DFT results

r2SCAN gives tetragonal Ca2Au2In [P4/mbm, No. 127] a resistivity × MFP, worst axis of 15.2 ×10⁻¹⁶ Ω m². r2SCAN gives monoclinic Y2NiGa [P21/m, No. 11] a resistivity × MFP, worst axis of 31.5 ×10⁻¹⁶ Ω m². r2SCAN predicts that PdAg2Au3 [P21/m] has a resistivity × MFP, worst axis of 14.0 ×10⁻¹⁶ Ω m². r2SCAN predicts that tetragonal GdPaRu2 [P4/mmm, No. 123] has a resistivity × MFP, worst axis of 18.7 ×10⁻¹⁶ Ω m² and a spin polarisation of the current of -4 %. r2SCAN gives orthorhombic MnFe14Zn [Cmmm, No. 65] a resistivity × MFP, worst axis of 13.6 ×10⁻¹⁶ Ω m² and a spin polarisation of the current of 73 %. r2SCAN predicts that monoclinic Fe2Ni6Ge [C2/m, No. 12] has a resistivity × MFP, worst axis of 16.4 ×10⁻¹⁶ Ω m² and a spin polarisation of the current of 85 %. r2SCAN gives tetragonal FeNi12Sn3 [P4/mmm, No. 123] a resistivity × MFP, worst axis of 45.2 ×10⁻¹⁶ Ω m² and a spin polarisation of the current of 63 %. r2SCAN predicts that orthorhombic CaAgAu [Pnma, No. 62] has a resistivity × MFP, worst axis of 19.6 ×10⁻¹⁶ Ω m². r2SCAN predicts that tetragonal Hf4Ru5Sn [P4/mmm, No. 123] has a resistivity × MFP, worst axis of 500 ×10⁻¹⁶ Ω m². r2SCAN+rVV10 predicts that tetragonal Cs2Lu2Sb2S [I4/mmm, No. 139] has a resistivity × MFP, worst axis of 238 ×10⁻¹⁶ Ω m². r2SCAN predicts that monoclinic Sc6AsSe5 [C2/m, No. 12] has a resistivity × MFP, worst axis of 24.3 ×10⁻¹⁶ Ω m². r2SCAN gives La4Rh2Cu [Cm] a resistivity × MFP, worst axis of 29.3 ×10⁻¹⁶ Ω m². r2SCAN gives rhombohedral Rb2USb3O12 [R-3m, No. 166] a resistivity × MFP, worst axis of 86.8 ×10⁻¹⁶ Ω m² and a spin polarisation of the current of -99 %. r2SCAN predicts that NbPdSn [P63/mmc] has a resistivity × MFP, worst axis of 19.0 ×10⁻¹⁶ Ω m². r2SCAN predicts that Mg2ZnGa [P4/mmm] has a resistivity × MFP, worst axis of 8.56 ×10⁻¹⁶ Ω m². r2SCAN predicts that monoclinic Ba3Zn3Ga [C2/m, No. 12] has a resistivity × MFP, worst axis of 62.0 ×10⁻¹⁶ Ω m².